Simulation summary

Q: What does BLYP give for the NaAgN2O4(0 1 0) surface (space group Fdd2, orthorhombic) (8.3-Å-thick slab)?
A: The ionization potential is 5.84 eV.

Task: estimate the rVV10 result for neutral Pt_i in HfPt4Se10 (space group P-3m1, trigonal) (simulation box of 45 atoms).
Answer: density of states within about 0.4 eV of the Fermi level 0.248 states/eV per atom

Q: What does HISS give for an atomically thin sheet of TiSn2Pt2Se10 (space group C2/m, monoclinic) (layer count 2)?
A: The computed band gap is 1.01 eV.

Task: estimate the HISS result for S_Se (4-fold site) in Fe3Se4 (space group R-3, rhombohedral) (1 out of 16).
Answer: net spin moment of the cell 32 μB and largest spin moment on one atom 3.068 μB

Q: What does PET-OMat-S (machine-learned potential) give for neutral P_Te (site 2 of 2) in Y4SnPTe2 (space group P2/m, monoclinic) (32-atom cell, μ_i = μ_i(pure element))?
A: The defect formation energy is -0.28 eV.

Task: estimate the PBEsol result for As substituting for Ge in Sc4Ru7Ge6 (space group Im-3m) (1 in 12).
Answer: substitution energy -0.53 eV

Task: estimate the PBEsol result for the TiW2NbO8(0 1 0) surface (space group Cmm2, orthorhombic) (10.3-Å-thick slab).
Answer: work function 4.31 eV

Q: What does PBEsol give for the ε-HFeO2(1 0 0) surface (8.3-Å-thick slab) (remark: doubtful: the cell isn't fully relaxed)?
A: The density of states within about 0.2 eV of the Fermi level is 0.495 states/eV per atom and the spin polarisation near the Fermi level is -12.15 %.

Task: estimate the PBEsol result for MnRhAsO (space group P4/nmm, tetragonal).
Answer: density of states within about 0.4 eV of the Fermi level 0.352 states/eV per atom and largest spin moment on one atom 3.608 μB

Task: estimate the WC result for AlIn17As18 (space group R3m, rhombohedral).
Answer: computed gap between filled and empty levels 0.000 eV

Task: estimate the r²SCAN result for Pb_La (site 1 of 2) in cubic La2O3 (space group Ia-3, cubic) (1 out of 16).
Answer: net spin moment of the cell 1 μB and largest spin moment on one atom 0.221 μB

Task: estimate the optB86b-vdW result for an atomically thin sheet of InGeTe (space group R-3m, rhombohedral) (number of layers: 1) (remark: doubtful: it includes the strain energy of another functional's geometry).
Answer: energy of formation -0.10 eV per atom

Task: estimate the HSE06 result for HfZr2TiN4 (space group P3m1, trigonal).
Answer: density of states within about 0.2 eV of the Fermi level 0.252 states/eV per atom

Q: What does rVV10 give for Zr_Hf (site 1 of 2) in HfTiS3Se (space group P-1, triclinic) (1 out of 4) (remark: doubtful: it relaxed to a cell whose proportions differ from the given one's by over 8%)?
A: The density of states within about 0.4 eV of the Fermi level is 0.191 states/eV per atom.

Q: What does r²SCAN+rVV10 give for a sheet of Hf3TiS3Se5 (space group Pm) (2 layers)?
A: The hole mass (harmonic mean over directions) is 0.187 m_e.

Task: estimate the PBE0 result for Hf_Nb in VNbO4 (space group Pmma, orthorhombic) (1 out of 4).
Answer: computed gap between filled and empty levels 2.749 eV, net spin moment of the cell 7 μB and largest spin moment on one atom 1.549 μB